First-principles data

pristine iridium (111) surface, recoil ejection of Ir from the surface, cell 0.76 nm², 0 K, top Ir atom (the highest in the slab, 9 Ir-Ir bonds to the surface) recoiling with 12.25 eV at 25° from the outward normal, azimuth random and open, single trajectory by r²SCAN molecular dynamics => force pulling the Ir back (at 162.77 fs) 1.93 eV/Å, force pulling the Ir back (at 217.99 fs) 0.87 eV/Å, force pulling the Ir back (at 305.66 fs) 0.29 eV/Å